Simulation summary

Within r2SCAN+rVV10, amorphous Sn57In43 oxide (remark: a learned potential made the glass) is found to have a mass density of 6.646 g/cm^3, a Young's modulus (Y) of 119.797 GPa, an avg. CN of cations of 5.734, an average bond distance of 2.101 angstrom and a formation energy of -1.763 eV atom⁻¹.